DFT results

Ti2NbPd (P4/mmm) by r2SCAN+rVV10, for the best-conducting or the mean polarisation (remark: above a zero of ε1 at 2.92 eV that is too damped to count) -> lowest plasmon energy (best-conducting or mean polarization) 10.65 eV
magnetoplumbite-type SrAl12O19 by r2SCAN+rVV10 -> density 4.05 g/cm³, energy above the lowest-energy combination of other phases -8 meV atom⁻¹, cohesive energy 6.54 eV per atom
ZrTiN2 (P4/mmm, tetragonal) by DFT (r2SCAN) -> lowest plasma energy ħω_p over all polarisations 7.72 eV, principal plasma energy ratio ħω_p,mid/ħω_p,max 1, solar absorptance of a flat surface 22 %, luminous transmittance in daylight (10 nm film) 73 %, −ε1/ε2 at 633 nm 4.65, R at 633 nm 89 %
YPdF6 (P-1, triclinic), wavelength: 193 by HSE06 with independent particles, at long wavelengths -> HSE06 independent-particle refractive index in the long-wavelength limit 1.61, long-wavelength birefringence in the independent-particle approximation with HSE06 bands 0.057
BiNiO3 (P21/c) by r2SCAN+rVV10 -> bulk modulus B 173 GPa
BaCu2GeS4 (P3121) by an optimally tuned hybrid (PBE-based) -> optimally tuned αSR 26.7 %, spread of the WF selected for tuning 0.69 Å²
Nb3Rh7 (Cmmm, orthorhombic) by DFT (r2SCAN) -> modulus of rigidity 124 GPa, Young's modulus E 321 GPa
Cd(OH)Cl (P63mc, hexagonal) by r2SCAN+D4 -> density 4.61 g/cm³, energy above the lowest-energy combination of other phases -32 meV atom⁻¹
Y3NiGe2 (Pnma, orthorhombic), gap: HSE06, wavelength: 193, period: 100, width: 30, height: 150 by PBEsol, with independent particles -> film refractive index at 193 nm 1.45, extinction coefficient κ of the film at a wavelength of 193 nm 2.27
Ca3(BO3)2 (R-3c) by r2SCANh, of the electrons alone, at long wavelengths -> double refraction 0.106, RI 1.709
Co3ZnN(310) surface (Pm-3m, cubic) by DFT (r2SCAN) -> workfunction 4.48 eV
Sc2HfN3 (I4/mmm, tetragonal) by DFT (r2SCAN) -> heat of formation -2.16 eV per atom
Heusler Rh2CuSn (Fm-3m) by DFT (r2SCAN) -> root-mean-square Fermi speed ⟨v_F²⟩^(1/2) 6.11 10⁵ m/s, a-axis plasma frequency 5.15 eV, Drude plasma frequency for E ∥ b 5.15 eV, plasma frequency for light polarized along c 5.15 eV
BaCd4Ge2 (P42/mnm, tetragonal) by DFT (r2SCAN) -> heat of formation -0.24 eV per atom
K2NiP2 (Cmcm) by DFT (r2SCAN) -> density 2.71 g/cm³, energy above the lowest-energy combination of other phases -35 meV atom⁻¹, cohesive energy 3.21 eV per atom
ScAlCO (R-3m, rhombohedral) by rev-vdW-DF2 -> calculated direct gap Eg^dir 1.19 eV